Simulation summary

HSE06 predicts that Au adatom on free-standing monolayer 2H-MoSe₂ (remark: not checked against measurements) has a binding energy of the free neutral atom to the sheet (positive if bound) of 0.48 eV.

HSE06 predicts that free-standing 2H-MoS₂ monolayer with an Cr interstitial inside the layer (remark: the same atoms are lower as another defect; not checked against measurements) has a binding energy of the free neutral atom to the sheet (positive if bound) of -1.68 eV.